The reaction O-Fe(C5H5)* + H2 → O-FeH* + CpH (co-reactant's ligand exchange; following O-H* + FeCp2 → O-Fe(C5H5)* + CpH; the grafted Fe is bonded to one O and one OH of the surface) on α-cristobalite SiO2(101) surface with a single-silanol density of 4.9 nm⁻² (1.63 nm² slab cell) was studied in transition-state theory on r2SCAN+rVV10 (remark: this method missed its lab check on barriers; the products lie above the transition state), where its log₁₀ of the rate of crossing the barrier from the gas, per free site, in s⁻¹, at p = 1 Torr and T = 100 °C equals -10.2, its log₁₀ of the rate of crossing the barrier from the gas, per free site, in s⁻¹, at p = 1 Torr and T = 200 °C equals -7.3, its log₁₀ of the rate of crossing the barrier from the gas, per free site, in s⁻¹, at p = 1 Torr and T = 300 °C equals -5.4 and its log₁₀ of the rate of crossing the barrier from the gas, per free site, in s⁻¹, at p = 1 Torr and T = 400 °C equals -4.0.